hexagonal TaN (P-6m2, No. 187), WC-type structure, in shear on (10-10) along [-12-10], other stresses relaxed
functional: DFT (r2SCAN)
separation of the tantalum–nitrogen neighbours most extended by the load when sheared to 0% strain: 2.226 Å
separation of the tantalum–nitrogen neighbours most extended by the load when sheared to 1.4% strain: 2.233 Å
separation of the tantalum–nitrogen neighbours most extended by the load when sheared to 3.5% strain: 2.243 Å
separation of the tantalum–nitrogen neighbours most extended by the load when sheared to 7% strain: 2.261 Å
separation of the tantalum–nitrogen neighbours most extended by the load when sheared to 10.5% strain: 2.278 Å
separation of the tantalum–nitrogen neighbours most extended by the load when sheared to 14% strain: 2.295 Å